Computed values

α-cristobalite SiO₂(101) with a single-silanol density of 4.9 nm⁻², band of the Hf-O stretch of O bonded to Hf and O (mixed with the bend of OH bonded to Hf and Si; 2 modes per cell) at the reacting site after the step O-HfCl3* + H2O2 → O-HfCl2(OOH)* + HCl (earlier: HfCl4 binds at O-H and loses Cl as HCl), 1.6 nm² per periodic cell; HSE06-D3(BJ) (remark: the product may have lower forms); mean length of the stretching bonds 2.036 Å